Within DFT-r2SCAN, tetragonal La<sub>2</sub>AgZn<sub>4</sub>Ga<sub>3</sub> in P-4m2, tetragonal is found to have a mean Bader charge (La) of 1.50 e, a mean Bader charge (Ag) of -0.57 e, a mean Bader charge (Zn) of -0.24 e and a mean Bader charge (Ga) of -0.49 e. Within r2SCAN+rVV10, tetragonal K<sub>3</sub>CdBr<sub>5</sub> in I4/mcm, tetragonal is found to have a mean Bader charge (K) of 0.86 e, a mean Bader charge (Cd) of 1.00 e and a mean Bader charge (Br) of -0.71 e. orthorhombic Ac<sub>2</sub>Al<sub>2</sub>Ge in Cmcm, orthorhombic was studied in DFT-r2SCAN, where its mean Bader charge (Ac) equals 1.39 e, its mean Bader charge (Al) equals -0.34 e and its mean Bader charge (Ge) equals -2.10 e. orthorhombic Mg<sub>3</sub>Au<sub>2</sub>Ga in Immm, orthorhombic was studied in DFT-r2SCAN, where its mean Bader charge (Mg) equals 1.58 e, its mean Bader charge (Au) equals -2.13 e and its mean Bader charge (Ga) equals -0.47 e. Within DFT-r2SCAN, orthorhombic Ca<sub>3</sub>Ga<sub>5</sub>Al<sub>6</sub> in Pmmn, orthorhombic is found to have a mean Bader charge (Ca) of 1.36 e, a mean Bader charge (Ga) of -1.76 e and a mean Bader charge (Al) of 0.79 e. Within DFT-r2SCAN, rhombohedral EuPtH<sub>6</sub> in R-3m, rhombohedral is found to have a mean Bader charge (Eu) of 1.60 e, a mean Bader charge (Pt) of 0.02 e and a mean Bader charge (H) of -0.27 e. ZrTi2Ni2Pd2As4 in Pm was studied in DFT-r2SCAN, where its mean Bader charge (Zr) equals 1.67 e, its mean Bader charge (Ti) equals 1.46 e, its mean Bader charge (Ni) equals -0.08 e, its mean Bader charge (Pd) equals -0.58 e and its mean Bader charge (As) equals -0.81 e. Within DFT-r2SCAN, cubic Ra<sub>2</sub>GdPaO<sub>6</sub> in Fm-3m, cubic is found to have a mean Bader charge (Ra) of 1.62 e, a mean Bader charge (Gd) of 2.13 e, a mean Bader charge (Pa) of 2.88 e and a mean Bader charge (O) of -1.37 e. Within DFT-r2SCAN, tetragonal TaPd<sub>7</sub> in I4/mmm, tetragonal is found to have a mean Bader charge (Ta) of 1.69 e and a mean Bader charge (Pd) of -0.24 e. tetragonal TaV<sub>2</sub>W<sub>3</sub> in P4/mmm, tetragonal was studied in DFT-r2SCAN, where its mean Bader charge (Ta) equals 0.64 e, its mean Bader charge (V) equals 0.75 e and its mean Bader charge (W) equals -0.72 e. Within r2SCAN+U, V4O3F9 in P1 is found to have a mean Bader charge (V) of 2.28 e, a mean Bader charge (O) of -0.89 e and a mean Bader charge (F) of -0.71 e. orthorhombic NaPdUS<sub>3</sub> in Cmcm, orthorhombic was studied in DFT-r2SCAN, where its mean Bader charge (Na) equals 0.89 e, its mean Bader charge (Pd) equals -0.02 e, its mean Bader charge (U) equals 2.08 e and its mean Bader charge (S) equals -0.98 e. tetragonal Ca<sub>2</sub>Rh<sub>5</sub>AlSi<sub>2</sub> in P4/mbm, tetragonal was studied in DFT-r2SCAN, where its mean Bader charge (Ca) equals 1.34 e, its mean Bader charge (Rh) equals -1.15 e, its mean Bader charge (Al) equals 1.52 e and its mean Bader charge (Si) equals 0.77 e. LuNiAl in P-62m was studied in DFT-r2SCAN, where its mean Bader charge (Lu) equals 1.49 e, its mean Bader charge (Ni) equals -2.19 e and its mean Bader charge (Al) equals 0.70 e. Within r2SCAN+rVV10, Rb5AtCl4 in C2/m is found to have a mean Bader charge (Rb) of 0.84 e, a mean Bader charge (At) of -0.77 e and a mean Bader charge (Cl) of -0.86 e. Within DFT-r2SCAN, hexagonal La<sub>8</sub>NiIn<sub>3</sub> in P6<sub>3</sub>mc, hexagonal is found to have a mean Bader charge (La) of 0.90 e, a mean Bader charge (Ni) of -1.80 e and a mean Bader charge (In) of -1.79 e. monoclinic Rb<sub>3</sub>CuHg<sub>2</sub>F<sub>9</sub> in C2/m, monoclinic was studied in r2SCAN+U, where its mean Bader charge (Rb) equals 0.91 e, its mean Bader charge (Cu) equals 1.44 e, its mean Bader charge (Hg) equals 1.31 e and its mean Bader charge (F) equals -0.76 e. Within DFT-r2SCAN, orthorhombic Ca<sub>3</sub>Zn<sub>2</sub>Ga<sub>9</sub> in Immm, orthorhombic is found to have a mean Bader charge (Ca) of 1.35 e, a mean Bader charge (Zn) of -0.13 e and a mean Bader charge (Ga) of -0.42 e. La2Pt8Si in Amm2 was studied in DFT-r2SCAN, where its mean Bader charge (La) equals 1.77 e, its mean Bader charge (Pt) equals -0.66 e and its mean Bader charge (Si) equals 1.73 e. TiVN in P21/c was studied in DFT-r2SCAN, where its mean Bader charge (Ti) equals 1.12 e, its mean Bader charge (V) equals 0.74 e and its mean Bader charge (N) equals -1.86 e. Within DFT-r2SCAN, orthorhombic Hf<sub>6</sub>NbAl<sub>5</sub> in Cmmm, orthorhombic is found to have a mean Bader charge (Hf) of 0.65 e, a mean Bader charge (Nb) of -0.51 e and a mean Bader charge (Al) of -0.67 e. Within DFT-r2SCAN, Y2Cr2Ge2C in C2/m is found to have a mean Bader charge (Y) of 1.72 e, a mean Bader charge (Cr) of 0.59 e, a mean Bader charge (Ge) of -1.40 e and a mean Bader charge (C) of -1.83 e. Within DFT-r2SCAN, tetragonal MgV<sub>2</sub>Ni<sub>9</sub> in P4/mmm, tetragonal is found to have a mean Bader charge (Mg) of 1.59 e, a mean Bader charge (V) of 1.16 e and a mean Bader charge (Ni) of -0.43 e. cubic V<sub>6</sub>PdAl in Pm-3, cubic was studied in DFT-r2SCAN, where its mean Bader charge (V) equals 0.37 e, its mean Bader charge (Pd) equals -1.84 e and its mean Bader charge (Al) equals -0.39 e.